- beta-TaNO, pressurized to 10 GPa: GGA-PBEsol hole mass (harmonic mean over directions) 1.258 m_e
- YSCl in Pmmn, #59: r2SCAN+D3(BJ) (remark: doubtful) mean electron mass 0.74 electron masses